r2SCAN+D3(BJ) run on TiHfSc4O10 [Cm], neutral V_O (site 5 of 10), 48-atom cell, from the pure elements finished: E_f = 6.99 eV
DFT (PBEsol) run on ZnSc4S2 [Cmcm], neutral V_Sc (next to 2 S and 2 Zn), 28-atom cell, from the pure elements (remark: doubtful: it relaxed to a cell whose proportions differ from the given one's by over 8%) finished: E_f = 2.59 eV
SCAN+rVV10 run on AlZn2Ag4 [Cmmm], neutral V_Ag (10-fold site), 28-atom cell, from the pure elements (remark: doubtful: it includes the strain energy of another functional's geometry) finished: E_f = 0.92 eV
hybrid DFT (HSE06) run on Al5N4P [I-4m2], neutral V_P, 50-atom cell, from the pure elements (remark: doubtful: it includes the strain energy of another functional's geometry) finished: E_f = -0.34 eV